DFT results

According to r2SCAN on r2SCAN+rVV10 geometries, an N atom (bonded to 2 H and C, and to Zn of the surface; donating 2 H bonds to O) of intact adsorbed aniline on hydroxylated wz-ZnO(0001) (5.6 μ-OH nm⁻²) (at a coverage of 0.92/nm²) (remark: the slab has an unscreened polarization field; a bond of the surface opens) has a Q_Bader of N (ground state) of -1.37 e, a Bader charge of N with the core hole (hole charge included) of -1.33 e and a screening electrons gained by the adsorbate with the core hole (Bader count, which overstates charge transfer) of 0.23.
According to r2SCAN, vacancy-compensated Ca-doped Pca2₁ Hf0.5Zr0.5O2, Ca on 3.12% of cation sites and vacancies on 1.56% of O sites ((111) layer strained biaxially by +1%, random alloy modelled by a single Zr16Hf15CaO63 SQS, no domain walls, long axis as 1 and polarization direction as 3, fluorite taken as the nonpolar reference) (remark: not checked against measurements) has a C11 of 320 GPa, a C22 of 379 GPa, a C33 of 380 GPa, a C23 of 122 GPa, a C13 of 94 GPa and a C12 of 122 GPa.
At the rev-vdW-DF2 level, loss of one F atom from adsorbed SiF2 to the surface, forming SiF* and F*, on Si-terminated CoSi2(111) shows a F–Si distance in the transition state, breaking bond of 2.41 Å, an abs(ν_imag) at the TS, rigid slab of 117 1/cm, a transition-state net Bader charge of the adsorbate of -0.52 e and an E_ZPE(TS) − E_ZPE(IS) of -0.03 eV.
According to ωB97M(2)//PBE0-D3(BJ), the gas-phase reaction Ir(MeCp)(chd) + HF → IrF(chd) + MeCpH (chd: 1,3-cyclohexadiene) (remark: not checked against measurements) has a ΔH_rxn at 298 K of 205.1 kJ/mol.
At the r2SCAN level, an O atom (bonded to 2 In and 1 Zn; 3.96 Å from the defect) at interstitial H (charge -1; as H on metal; nearest metals In at 2.0 Å, In at 2.0 Å, Zn at 2.4 Å, Zn at 2.8 Å and In at 3.6 Å) in amorphous In-Ga-Zn oxide (In:Ga:Zn = 5:1:3) (remark: not checked against measurements; a learned potential made the glass; usually not the lowest form at this charge; without the cell's charged background, about 0.2 eV higher per unit of positive charge; with the core hole its sign may differ) shows an O 1s XPS binding energy shift (initial-state approximation) referenced to the mean of all O sites in the defect-free film of -0.65 eV and an initial-state O 1s core-level binding energy shift relative to the same atom in the defect-free structure of 0.11 eV.
According to r2SCAN molecular dynamics, one impact of a neutral 8 eV He atom on bare W(100) (incident along the normal, on a line that passes 1.86 Å from W at the top and 1.91 Å from W at the top, slab at 0 K) (remark: one trajectory, not a mean) has a final kinetic energy of the remaining atoms after 127 fs of 0.65 eV, a ΔPE at the last time step (127 fs) of 0.50 eV and an accumulated damping loss E_damp to the surrounding solid at the last time step (t = 127 fs) of 0.06 eV.
At the r2SCAN level, an O atom (bonded to 2 Ga and 2 Zn; to 2 Ga and 1 Zn without the defect; 3.03 Å from the defect) at interstitial H (charge -1; as H on metal; nearest metals Zn at 1.6 Å, Zn at 1.9 Å, Zn at 2.6 Å, Zn at 2.8 Å and Zn at 2.9 Å) in amorphous In-Ga-Zn-O (In:Ga:Zn = 1:1:4) (remark: not checked against measurements; a learned potential made the glass; usually not the lowest form at this charge; includes a lasting rearrangement of the glass; without the cell's charged background, about 0.2 eV higher per unit of positive charge; with the core hole its sign may differ) shows an O 1s XPS binding energy shift (initial-state approximation) referenced to the mean of all O sites in the defect-free film of 0.27 eV and an initial-state O 1s core-level binding energy shift relative to the same atom in the defect-free structure of 0.27 eV.
At the B3LYP-D4/C-PCM with no outer waters level, [RuO(H2O)5]²⁺ in aqueous solution (triplet state, octahedral geometry) shows a d(Ru–O_oxo) of 1.739 Å, a shortest bond distance between ruthenium and an aqua ligand of 2.076 Å and a longest Ru–OH2 bond length of 2.196 Å.